crystal, space group, functional, result
Mg4VN4, P-43m, PBEsol, mean density of states in a window of roughly ±0.2 eV centred on EF 0.324 states/eV per atom; spin polarization P close to the Fermi level 99.39 %; G_VRH 78.45 GPa; VRH Young's modulus 196.7 GPa; C11 248.2 GPa; C12 75.65 GPa
VCoSi, F-43m, PBEsol, lattice constant a 5.362 angstrom; ρ_calc 5.945 g cm⁻³; average nearest-neighbor distance ⟨dNN⟩ 2.322 angstrom